Simulation summary

Sr2AgZn in Amm2 by rev-vdW-DF2 → cell volume per atom 31.4 Å³ per atom